Simulation summary

hydroxylated α-cristobalite SiO2(101) (single silanols, 4.9 OH/nm²), band of the C-H stretch of CH bonded to two C and Hf (4 modes per cell) at the reacting site after the step O-H* + Hf(MeCp)2Me(OMe) → O-Hf(MeCp)Me(OMe)* + MeCpH, 1.6 nm² cell | r²SCAN+rVV10 (remark: the product may have lower forms) | average bond length for the stretching mode: 1.082 Å | Cartesian interatomic force constant along the bond: 33.4 eV/Å²